Computed values

amorphous Ga-Zn oxide (Ga:Zn = 1:5), O atom (neighbours Zn at 1.95 Å (which has 3 O), Zn at 1.97 Å (4 O), Zn at 2.05 Å (4 O), Zn at 2.10 Å (4 O); 2.95 Å from the defect) at an O vacancy holding one H (charge +1; as H on metal; the missing O was bonded to 2 Ga and 1 Zn; nearest metals Ga at 1.9 Å, Ga at 2.0 Å, Zn at 2.6 Å, Zn at 3.0 Å and Zn at 3.4 Å) by HSE06 on r²SCAN geometries (remark: such values missed their lab check; a learned potential made the glass) -> quadrupole coupling C_Q of ¹⁷O -3.03 MHz, field-gradient asymmetry η 0.72
amorphous In2O3, O atom (bonded to 4 In; 2.82 Å from the defect) at interstitial H (charge -1; as a hydroxyl; nearest metals In at 2.5 Å, In at 2.7 Å, In at 2.8 Å, In at 2.9 Å and In at 2.9 Å) by LAK on r²SCAN geometries (remark: such values missed their lab check; a learned potential made the glass; it may ionize in a larger cell; metals trap two of the electrons, and in HSE06 such forms are almost never as stable as charge +1; includes a lasting rearrangement of the glass) -> quadrupole coupling C_Q of ¹⁷O -1.57 MHz
amorphous In-Ga oxide (In:Ga = 1:1), O atom (bonded to 1 In and 2 Ga; 2.60 Å from the defect) at an O vacancy with one H 2.1 Å away (charge -1; as H on metal; the missing O was bonded to 2 In and 1 Ga; the metals nearest to the vacant site are Ga at 1.6 Å, In at 2.0 Å, In at 2.2 Å, In at 3.7 Å and Ga at 3.7 Å) by HSE06 on r²SCAN geometries (remark: such values missed their lab check; a learned potential made the glass; it may ionize in a larger cell; metals trap two of the electrons, and in HSE06 such forms are almost never as stable as charge +1) -> quadrupole coupling C_Q of ¹⁷O 5.84 MHz
amorphous Ga-Zn mixed oxide with a molar Ga-to-Zn ratio of 1:2, O atom (bonded to 3 Ga; 2.84 Å from the defect) at an O vacancy (charge 0; the missing O was bonded to 2 Ga and 1 Zn; nearest metals Zn at 1.5 Å, Ga at 1.9 Å, Ga at 2.4 Å, Ga at 2.9 Å and Zn at 3.2 Å) by r2SCAN (remark: such values missed their lab check; a learned potential made the glass; includes a lasting rearrangement of the glass) -> quadrupole coupling C_Q of ¹⁷O 6.20 MHz, field-gradient asymmetry η 0.83